First-principles data

HfZr3O8 in I-42m, Y substituting for Zr (site 1 of 2), 1 in 12 | DFT (PBEsol) (remark: doubtful: the moment doesn't fit the electron count, so bands are partly filled on this k-mesh) | net μ_spin per cell: 0.894 μ_B | highest spin magnetic moment among all atomic sites: 0.048 μ_B
graphite (C) in P63/mmc, no. 194, V_C⁰ center (site 2 of 2), simulation box of 36 atoms | DFT (LDA) (remark: doubtful: the moment doesn't fit the electron count, so bands are partly filled on this k-mesh) | net μ_spin per cell: 0.744 μ_B | highest spin magnetic moment among all atomic sites: 0.167 μ_B
Ga2AlAs3 in P3m1, neutral As vacancy (next to 1 Al and 3 Ga), 24-atom cell | DFT (PBE) (remark: doubtful) | net μ_spin per cell: 0.311 μ_B | highest spin magnetic moment among all atomic sites: 0.029 μ_B
GaY2N3 in P3m1, neutral Y vacancy (site 1 of 4), 36-atom cell | DFT (PBEsol) | net μ_spin per cell: 2.978 μ_B | highest spin magnetic moment among all atomic sites: 0.452 μ_B
tausonite (SrTiO3), Ti_Sr⁰ center, simulation box of 40 atoms | DFT (LDA) (remark: doubtful: the moment doesn't fit the electron count, so bands are partly filled on this k-mesh) | net μ_spin per cell: 1.636 μ_B | highest spin magnetic moment among all atomic sites: 1.300 μ_B
B2NP in Cm, no. 8, V_P⁰ center (site 2 of 3), simulation box of 36 atoms | DFT (PBEsol) | net μ_spin per cell: 0.999 μ_B | highest spin magnetic moment among all atomic sites: 0.275 μ_B
TiSiC2 in R3m, no. 160, V_Ti⁰ center, simulation box of 28 atoms | DFT (PBE) | net μ_spin per cell: 2 μ_B | highest spin magnetic moment among all atomic sites: 0.227 μ_B
trirutile CoTa2O6, Co_Ta⁰ center, simulation box of 36 atoms | DFT (PBEsol) | net μ_spin per cell: 14 μ_B | highest spin magnetic moment among all atomic sites: 2.752 μ_B
TiSi2O6 in C222, no. 21, Bi_Ti center, on 1 of 4 sublattice sites | DFT (PBEsol) | net μ_spin per cell: 1 μ_B | highest spin magnetic moment among all atomic sites: 0.191 μ_B
In3GaSe4 in P3m1, no. 156, P_Se center (site 2 of 4), on 1 of 16 sublattice sites | PBE+D3(BJ) (remark: doubtful: the moment doesn't fit the electron count, so bands are partly filled on this k-mesh) | net μ_spin per cell: 0.556 μ_B | highest spin magnetic moment among all atomic sites: 0.056 μ_B
InAl7N8 in P3m1, no. 156, Cd_Al center (site 1 of 7), 3.57% Cd doping | DFT (PBE) (remark: doubtful: the moment doesn't fit the electron count, so bands are partly filled on this k-mesh) | net μ_spin per cell: 0.665 μ_B | highest spin magnetic moment among all atomic sites: 0.139 μ_B
MgScSe2I in I-4m2, no. 119, Zr_Sc center, on 1 of 5 sublattice sites | DFT (r2SCAN) | net μ_spin per cell: 0.997 μ_B | highest spin magnetic moment among all atomic sites: 0.590 μ_B
Bi2SO5 in Aem2, no. 39, Sn_Bi center (8-fold site), on 1 of 8 sublattice sites | PBE+D3(BJ) | net μ_spin per cell: 1 μ_B
Hf2TiS6 in P-3m1, no. 164, In_Hf center, 25% In doping | rev-vdW-DF2 (remark: doubtful) | net μ_spin per cell: 0.162 μ_B | highest spin magnetic moment among all atomic sites: 0.040 μ_B
HfSnS4 in P-3m1, no. 164, Nb_Hf center, on 1 of 4 sublattice sites | vdW-DF-cx (remark: doubtful) | net μ_spin per cell: 0.939 μ_B | highest spin magnetic moment among all atomic sites: 0.540 μ_B
TiSn2Se6 in P-3m1, In substituting for Sn, 1 in 8 | PBE+D3(BJ) (remark: doubtful) | net μ_spin per cell: 0.002 μ_B | highest spin magnetic moment among all atomic sites: 0.000 μ_B
zinc-blende InSb in F-43m, no. 216, V_In⁰ center, simulation box of 32 atoms | DFT (PBE) (remark: doubtful) | net μ_spin per cell: 0.002 μ_B | highest spin magnetic moment among all atomic sites: 0.000 μ_B
WMo3S4Se4 in P3m1, As substituting for S (site 2 of 4), 25% As | DFT (PBEsol) (remark: doubtful) | net μ_spin per cell: 0.432 μ_B | highest spin magnetic moment among all atomic sites: 0.250 μ_B
Al5P2As2Sb in Imm2, no. 44, Si_P center (site 1 of 2), on 1 of 6 sublattice sites | hybrid DFT (HSE06) (remark: doubtful) | net μ_spin per cell: 1 μ_B
LaYNb2O8 in C2, no. 5, Sn_Nb center (site 2 of 2), on 1 of 4 sublattice sites | DFT (PBEsol) | net μ_spin per cell: 1 μ_B | highest spin magnetic moment among all atomic sites: 0.185 μ_B
Al2PAs in P3m1, neutral As vacancy (site 2 of 3), 48-atom cell | DFT (LDA) (remark: doubtful: the moment doesn't fit the electron count, so bands are partly filled on this k-mesh) | net μ_spin per cell: 0.556 μ_B | highest spin magnetic moment among all atomic sites: 0.034 μ_B
ScBiO3 in R3c, no. 161, Sn_Sc center, on 1 of 6 sublattice sites | DFT (PBE) | net μ_spin per cell: 1 μ_B | highest spin magnetic moment among all atomic sites: 0.273 μ_B
Hf3Zr2S3Se7 in P3m1, Br substituting for S (site 3 of 3), 1 in 9 | r²SCAN+rVV10 (remark: doubtful) | net μ_spin per cell: 0.453 μ_B | highest spin magnetic moment among all atomic sites: 0.061 μ_B
GaAl5P3As3 in P3m1, no. 156, O_P center (site 1 of 3), on 1 of 9 sublattice sites | DFT (PBEsol) (remark: doubtful) | net μ_spin per cell: 0.250 μ_B | highest spin magnetic moment among all atomic sites: 0.027 μ_B